First-principles data

compound & space group & case & method & remark & result \\
\hline
MoP & P$\bar{6}$m2 & Na interstitial defect (Na$_\text{i}$) & PBEsol on r²SCAN geometries & not checked against measurements & heat of solution of Na from bulk sodium 7.70 eV \\
interstitial In in amorphous Zn$_{2}$SiO$_{4}$ & - & defect charge +3, E$_{F}$ at mid-gap, mean over cells (lowest-energy site in each) & PBEsol on r²SCAN geometries & not checked against measurements; a learned potential made the glass & insertion energy relative to bulk In -1.01 eV; E$_{sol}$ vs. isolated In atom -3.73 eV \\
NbC & Fm$\bar{3}$m & Ti at the Nb position (TiNb), chemical potentials bounded by the elemental phases or spontaneous vacancy formation, competing compounds not considered & optB86b-vdW on r²SCAN geometries & not checked against measurements & defect formation energy of dissolved Ti, Nb-rich chemical potentials, bulk Ti reference -2.03 eV; defect formation energy of dissolved Ti, C-rich chemical potentials, bulk Ti reference -2.16 eV \\
TiSi2 & Fddd & Ca on Si's site & PBEsol on r²SCAN geometries & not checked against measurements & solution energy of Ca relative to bulk Ca and bulk Si 3.21 eV \\
interstitial Ta in amorphous W$_{50}$Si$_{20}$N$_{30}$ & - & seeded in the largest open-volume sites and relaxed, site-averaged & RPBE on r²SCAN geometries & not checked against measurements; a learned potential made the glass; an estimate, as the glass settled further at some sites & insertion energy relative to bulk Ta -0.78 eV \\
Au & Fm-3m & interstitial C, most stable site, C next to 4 Au, C taken from CH4 with release of H2 & RPBE on rescaled r²SCAN geometries & the same calculation in r2SCAN missed its lab check on heats of solution & solution energy without ZPE correction 5.53 eV; dissolution energy with r2SCAN zero-point correction 4.98 eV \\
PtAl$_{2}$ & Fm$\bar{3}$m & I bound to the Pt vacancy, relative to the defect-free crystal, I adjacent to 8 Al, HI as I source and H$_{2}$ as by-product, pure Pt as reservoir for the removed Pt & PBEsol on rescaled r²SCAN geometries & not checked against measurements & solution energy without ZPE correction 3.07 eV; dissolution energy with r2SCAN zero-point correction 3.07 eV \\
Au interstitial in hydrogenated amorphous silicon nitride (a-SiN:H, 20 at.% H) & - & defect charge -1, E$_{F}$ at mid-gap, mean over cells (lowest-energy site in each) & DD-PBE0 on r²SCAN geometries & not checked against measurements; the glass is a bond-switching model & E$_{sol}$ vs. isolated Au atom -1.18 eV \\
TiB$_{2}$ & P6/mmm & Li at the Ti position (LiTi) & PBEsol on r²SCAN geometries & not checked against measurements; may not be converged with the cell's size & solution energy of Li relative to bulk Li and bulk Ti 3.38 eV \\
Ni$_{2}$Al$_{3}$ & P$\bar{3}$m1 & Nb at the Ni position (NbNi) & RPBE on r²SCAN geometries & not checked against measurements; may not be converged with the cell's size & solution energy of Nb relative to bulk Nb and bulk Ni 3.51 eV \\
Ta4N3 & I4/mmm & interstitial Cr, vacancy-ordered rock-salt structure & PBEsol on r²SCAN geometries & not checked against measurements & heat of solution of Cr from bulk chromium 5.79 eV \\
non-crystalline As$_{2}$Se$_{3}$ & - & one CH4 molecule, energetically preferred site in one glass model, centered 2.63 Å from the nearest atom of the unperturbed network, closest approach H–Se at 2.70 Å & r²SCAN on r²SCAN+rVV10 geometries & not checked against measurements; a learned potential made the glass & dissolution energy (referenced to the free gas, negative if favorable) 0.28 eV \\
Ni$_{2}$Si & Pnma & Cu interstitial defect (Cu$_\text{i}$) & RPBE on r²SCAN geometries & not checked against measurements & heat of solution of Cu from bulk copper 3.41 eV \\
interstitial Re in amorphous Pd$_{80}$Si$_{20}$ & - & seeded in the largest open-volume sites and relaxed, site-averaged & RPBE on r²SCAN geometries & not checked against measurements; a learned potential made the glass & insertion energy relative to bulk Re 2.02 eV; dissolution energy at the saddle point of the lowest-barrier hop, relative to bulk Re 2.91 eV \\
Pd$_{2}$Si & P$\bar{6}$2m & Mg interstitial defect (Mg$_\text{i}$) & DFT (r2SCAN) & not checked against measurements & heat of solution of Mg from bulk magnesium -0.26 eV \\
AlSc & Pm$\bar{3}$m & substitutional bismuth impurity at the aluminum site & PBEsol on r²SCAN geometries & not checked against measurements & solution energy of Bi relative to bulk Bi and bulk Al 0.90 eV \\
IrSi & Pnma & Li at the Si position (LiSi), chemical potentials bounded by the elemental phases or spontaneous vacancy formation, competing compounds not considered & optB86b-vdW on r²SCAN geometries & not checked against measurements & defect formation energy of dissolved Li, Ir-rich chemical potentials, bulk Li reference 0.56 eV; defect formation energy of dissolved Li, Si-rich chemical potentials, bulk Li reference 1.86 eV \\
Ti$_{2}$CN & I4$_{1}$/amd & Sb at the N position (SbN), ordered phase of the alloy & DFT (r2SCAN) & not checked against measurements & solution energy of Sb relative to bulk Sb and N$_{2}$ 10.08 eV \\
NbAl$_{3}$ & I4/mmm & Ir at the Al position (IrAl), lowest of the nonequivalent sites, elemental-reference or zero-vacancy-energy bounds for the rich limits, equilibrium with other compounds disregarded & RPBE on r²SCAN geometries & not checked against measurements & defect formation energy of dissolved Ir, Nb-rich chemical potentials, bulk Ir reference -0.50 eV; defect formation energy of dissolved Ir, Al-rich chemical potentials, bulk Ir reference 0.05 eV \\
Ta$_{5}$N$_{6}$ & P6$_{3}$/mcm & F bound to the N vacancy, F coordination: 4 Ta + 4 N, vacancy E$_{f}$ included, F ref.: HF with H$_{2}$ evolved, N ref.: pure element & RPBE on rescaled r²SCAN geometries & not checked against measurements; the real crystal is probably full of vacancies, unlike this ideal one & solution energy without ZPE correction 2.38 eV; dissolution energy with r2SCAN zero-point correction 2.33 eV \\
Ta$_{2}$AlC & P6$_{3}$/mmc & Mg at the Ta position (MgTa) & PBEsol on r²SCAN geometries & not checked against measurements & solution energy of Mg relative to bulk Mg and bulk Ta 1.69 eV \\
RhAl & Pm$\bar{3}$m & Os at the Rh position (OsRh), chemical potentials bounded by the elemental phases or spontaneous vacancy formation, competing compounds not considered & PBEsol on r²SCAN geometries & not checked against measurements & defect formation energy of dissolved Os, Rh-rich chemical potentials, bulk Os reference 1.07 eV; defect formation energy of dissolved Os, Al-rich chemical potentials, bulk Os reference -0.87 eV \\
RuSi & Pm-3m & Co on Si's site, rich limits set by the pure elements or spontaneous vacancies, ignoring other compounds & optB86b-vdW on r²SCAN geometries & not checked against measurements; a structure wasn't relaxed in its final electronic state; may not be converged with the cell's size & defect formation energy of dissolved Co, Ru-rich chemical potentials, bulk Co reference 0.60 eV; defect formation energy of dissolved Co, Si-rich chemical potentials, bulk Co reference 1.20 eV \\
OsAl & Pm$\bar{3}$m & Re at the Os position (ReOs) & PBEsol on r²SCAN geometries & not checked against measurements & solution energy of Re relative to bulk Re and bulk Os 0.70 eV \\
interstitial Co in amorphous Ta$_{3}$N$_{5}$ & - & defect charge +1, E$_{F}$ at mid-gap, mean over cells (lowest-energy site in each) & PBEsol on r²SCAN geometries & not checked against measurements; a learned potential made the glass; the glass settled further in some cells & insertion energy relative to bulk Co -0.43 eV; E$_{sol}$ vs. isolated Co atom -6.25 eV \\
Ti & P63/mmc & Ca on Ti's site & DFT (r2SCAN) & not checked against measurements & heat of solution of Ca from bulk calcium 2.13 eV \\
TiC & Fm-3m & Rh on C's site, rich limits set by the pure elements or spontaneous vacancies, ignoring other compounds & RPBE on r²SCAN geometries & not checked against measurements & defect formation energy of dissolved Rh, Ti-rich chemical potentials, bulk Rh reference 4.26 eV; defect formation energy of dissolved Rh, C-rich chemical potentials, bulk Rh reference 4.76 eV \\
interstitial Ag atom in a-SiO$_{2}$ with an OH:Si ratio of 1:6 & - & defect charge -1, E$_{F}$ at mid-gap, mean over cells (lowest-energy site in each) & HSE06 on r²SCAN geometries & not checked against measurements; the glass is a bond-switching model & E$_{sol}$ vs. isolated Ag atom 1.53 eV \\
an extra Be atom in porous organosilicate glass (SiCOH) with two methyl groups to three Si & - & charge 0, mean over cells' lowest sites & HSE06 on r²SCAN geometries & not checked against measurements; the glass is a bond-switching model & E$_{sol}$ vs. isolated Be atom -3.10 eV \\
amorphous ZrSiO4 & - & one H2O molecule, at one cell's lowest site, centred 2.35 Å from the nearest atom of the undisturbed glass, closest contact H to O 1.55 Å & rev-vdW-DF2 on r²SCAN+rVV10 geometries & not checked against measurements; a learned potential made the glass; for the intact gas, which may also react with the glass & dissolution energy (referenced to the free gas, negative if favorable) -1.13 eV \\
an extra Hf atom in amorphous MoN & - & relaxed from the largest voids, mean over sites & RPBE on r²SCAN geometries & not checked against measurements; a learned potential made the glass & insertion energy relative to bulk Hf -1.64 eV \\
an extra Ni atom in amorphous La2Si2O7 & - & charge +3, Fermi level at mid-gap, mean over cells' lowest sites & HSE06 on r²SCAN geometries & not checked against measurements; a learned potential made the glass; the glass settled further in some cells & E$_{sol}$ vs. isolated Ni atom -0.87 eV \\